rev-vdW-DF2 run on adsorbed CH₃NCH on Ru(0001) finished: d_min(C–Ru), adsorbate C to surface Ru = 2.02 Å, d_min(N–Ru), adsorbate N to surface Ru = 2.09 Å, d(C–H) in the adsorbate = 1.10 Å, longest intra-adsorbate C-N bond length = 1.47 Å
rev-vdW-DF2 run on Mo(CO)₆ on the bare RuAl(110) surface, intact molecule, surface coverage 1.00 nm^-2 (remark: at best metastable, as a reacted form is lower in r2SCAN+rVV10) finished: d_min(C_ads-Ru_surf) = 1.95 Å
r2SCAN+rVV10 run on RuCp2 adsorbed on bare RuO2(110), intact molecule, surface coverage 0.85 nm^-2 (remark: the slab's magnetism is unchecked; the slab's magnetism is probably much exaggerated) finished: d_min(C_ads-Ru_surf) = 2.67 Å, largest-magnitude change in C-C bond length on adsorption (signed) = 0.024 Å, maximum change in Ru–C bond length upon adsorption = 0.013 Å
rev-vdW-DF2 run on CH₃NC adsorbed on CsCl-type RuSi(110) with Ru/Si termination finished: d_min(C–Ru), adsorbate C to surface Ru = 1.94 Å, longest intra-adsorbate C-N bond length = 1.41 Å, d(C–H) in the adsorbate = 1.10 Å